Compound & Space group & Case & Functional & Result & expt. \\
\hline
rhombohedral Ni$_{6}$MnO$_{7}$ & R-3m, rhombohedral & - & r2SCAN+U & theoretical density 6.57 g/cm^3; decomposition energy (negative if stable) 7 meV atom⁻¹ & - \\
antiperovskite Pr3InN & Pm-3m & - & DFT-PBE & theoretical density 6.93 g/cm^3; Fermi-level density of states 0.40 per eV per atom & - \\
triclinic PCl$_{3}$ & P-1, triclinic & - & r2SCAN+D4 & theoretical density 2.02 g/cm^3; decomposition energy (negative if stable) -96 meV atom⁻¹ & - \\
tetragonal RbTaO$_{3}$ & P4mm, tetragonal & - & DFT-r2SCAN & theoretical density 6.44 g/cm^3; decomposition energy (negative if stable) 25 meV atom⁻¹; atomisation energy per atom 6.27 eV/atom & - \\
rhombohedral Ti$_{2}$CN & R-3m, rhombohedral & - & DFT-r2SCAN & theoretical density 5.16 g/cm^3; decomposition energy (negative if stable) -14 meV atom⁻¹; atomisation energy per atom 6.94 eV/atom; Fermi-level density of states 0.33 per eV per atom & - \\
orthorhombic Sr$_{3}$Cr$_{4}$O$_{7}$ & Cmmm, orthorhombic & - & r2SCAN+U & theoretical density 5.06 g/cm^3 & - \\
tetragonal LaPt$_{2}$Sn$_{2}$ & P4/nmm, tetragonal & - & DFT-PBE & theoretical density 10.96 g/cm^3; decomposition energy (negative if stable) 14 meV atom⁻¹; atomisation energy per atom 5.21 eV/atom; Fermi-level density of states 0.62 per eV per atom & - \\
cubic NaLi$_{2}$As & Fm-3m, cubic & - & DFT-r2SCAN & theoretical density 2.84 g/cm^3; decomposition energy (negative if stable) 20 meV atom⁻¹; atomisation energy per atom 2.49 eV/atom & - \\
rhombohedral SnAs$_{2}$S & R3m, rhombohedral & - & r2SCAN+rVV10 & theoretical density 5.22 g/cm^3; decomposition energy (negative if stable) 66 meV atom⁻¹; atomisation energy per atom 3.36 eV/atom; Fermi-level density of states 0.10 per eV per atom & - \\
orthorhombic ZnCrS$_{2}$ & I2$_{1}$2$_{1}$2$_{1}$, orthorhombic & - & r2SCAN+rVV10 & theoretical density 3.80 g/cm^3; decomposition energy (negative if stable) 182 meV atom⁻¹; atomisation energy per atom 3.67 eV/atom; Fermi-level density of states 0.12 per eV per atom & - \\
Rb₂AgNbSe₄ & Fddd & - & DFT-PBE & theoretical density 4.16 g/cm^3; decomposition energy (negative if stable) -132 meV atom⁻¹; atomisation energy per atom 3.64 eV/atom & - \\
tetragonal LiSrCaFeN$_{2}$ & P4$_{2}$/m, tetragonal & - & DFT-r2SCAN & theoretical density 3.58 g/cm^3; decomposition energy (negative if stable) 9 meV atom⁻¹; atomisation energy per atom 3.98 eV/atom & - \\
orthorhombic CsAsO$_{3}$ & Cmc2$_{1}$, orthorhombic & - & DFT-r2SCAN & theoretical density 3.89 g/cm^3; decomposition energy (negative if stable) 7 meV atom⁻¹; atomisation energy per atom 4.08 eV/atom & - \\
NaAuF4 & P42/m & - & DFT-r2SCAN & theoretical density 4.71 g/cm^3; decomposition energy (negative if stable) 102 meV atom⁻¹; atomisation energy per atom 3.15 eV/atom & NaAuF4 (KBrF4 type, I4/mcm): density = 5.88 g/cm³ (powder, X-ray density) \\
As2O3 & Fdd2 & - & r2SCAN+D4 & theoretical density 3.92 g/cm^3; decomposition energy (negative if stable) 51 meV atom⁻¹ & As2O3 (phase not stated): density = 3860 kg/m³ (293 K) \\
V3Ni3Sb2Te & P3m1 & - & DFT-r2SCAN & theoretical density 7.54 g/cm^3; decomposition energy (negative if stable) 160 meV atom⁻¹; atomisation energy per atom 4.10 eV/atom; Fermi-level density of states 0.80 per eV per atom & - \\
orthorhombic Na$_{2}$VIO$_{7}$ & Pmna, orthorhombic & - & r2SCAN+U & theoretical density 3.34 g/cm^3 & - \\
orthorhombic Cu$_{3}$PS$_{4}$ & Pmn2$_{1}$, orthorhombic & - & DFT-r2SCAN & theoretical density 4.24 g/cm^3; decomposition energy (negative if stable) -64 meV atom⁻¹; atomisation energy per atom 3.73 eV/atom & - \\
orthorhombic CaSiN$_{2}$ & P2$_{1}$2$_{1}$2$_{1}$, orthorhombic & - & DFT-r2SCAN & theoretical density 3.35 g/cm^3; decomposition energy (negative if stable) 16 meV atom⁻¹; atomisation energy per atom 5.51 eV/atom & - \\
triclinic Na$_{2}$WTcO$_{6}$ & P-1, triclinic & - & DFT-r2SCAN & theoretical density 5.71 g/cm^3; decomposition energy (negative if stable) 80 meV atom⁻¹; atomisation energy per atom 5.40 eV/atom & - \\
orthorhombic NpMnB$_{4}$ & Cmmm, orthorhombic & - & DFT-r2SCAN & theoretical density 9.50 g/cm^3; decomposition energy (negative if stable) -11 meV atom⁻¹; atomisation energy per atom 5.97 eV/atom; Fermi-level density of states 0.32 per eV per atom & - \\
Rb2SnO2 & P212121 & - & r2SCAN+rVV10 & theoretical density 4.53 g/cm^3; decomposition energy (negative if stable) -24 meV atom⁻¹; atomisation energy per atom 3.73 eV/atom & - \\
TiNbInB2 & P3m1 & no spin & DFT-PBE & theoretical density 6.86 g/cm^3; atomisation energy per atom 6.08 eV/atom; Fermi-level density of states 0.39 per eV per atom & - \\
rhombohedral Cs$_{4}$Au$_{2}$(CN)Cl & R3m, rhombohedral & - & r2SCAN+rVV10 & theoretical density 5.62 g/cm^3; decomposition energy (negative if stable) 64 meV atom⁻¹; atomisation energy per atom 3.50 eV/atom & - \\
tetragonal AgGa$_{5}$Te$_{8}$ & P-42m, tetragonal & - & r2SCAN+rVV10 & theoretical density 5.71 g/cm^3; decomposition energy (negative if stable) 6 meV atom⁻¹; atomisation energy per atom 3.09 eV/atom & - \\
MnBO3 & C2/c & - & DFT-PBE & theoretical density 4.04 g/cm^3; decomposition energy (negative if stable) 23 meV atom⁻¹ & - \\
Ba2Pt2In & C2/c & - & DFT-r2SCAN & theoretical density 9.37 g/cm^3; decomposition energy (negative if stable) -3 meV atom⁻¹; atomisation energy per atom 4.41 eV/atom; Fermi-level density of states 0.30 per eV per atom & - \\
Ni3O4 & Fd-3m & - & r2SCAN+U & theoretical density 5.84 g/cm^3; Fermi-level density of states 0.39 per eV per atom & - \\
cubic Ti$_{6}$PtAlN$_{2}$ & Fm-3m, cubic & - & DFT-r2SCAN & theoretical density 6.49 g/cm^3; atomisation energy per atom 5.88 eV/atom; Fermi-level density of states 0.83 per eV per atom & - \\
trigonal As$_{2}$Te & P-3m1, trigonal & - & r2SCAN+rVV10 & theoretical density 5.96 g/cm^3; decomposition energy (negative if stable) 56 meV atom⁻¹; atomisation energy per atom 2.82 eV/atom; Fermi-level density of states 0.09 per eV per atom & - \\
rhombohedral K$_{2}$BaMo$_{2}$O$_{8}$ & R-3m, rhombohedral & - & r2SCAN+rVV10 & theoretical density 4.11 g/cm^3; decomposition energy (negative if stable) -7 meV atom⁻¹; atomisation energy per atom 5.52 eV/atom & - \\
AuInTe2 & I-42d & - & DFT-r2SCAN & theoretical density 7.05 g/cm^3; decomposition energy (negative if stable) 39 meV atom⁻¹; atomisation energy per atom 2.89 eV/atom; Fermi-level density of states 0.00 per eV per atom & - \\